Simulation summary

trigonal Ba₃Ir₂MgO₉ (space group P-3m1), at 300 K by r²SCAN → cubic forces at classical thermal displacements percent of harmonic 16, four phonon percent of heat carrying phonons scattering 5, tunnelling percent of conductivity 4
orthorhombic Co₂Ge (space group Pnma), at 600 K by r²SCAN → cubic forces at classical thermal displacements percent of harmonic 27, four phonon percent of heat carrying phonons scattering 13, tunnelling percent of conductivity 21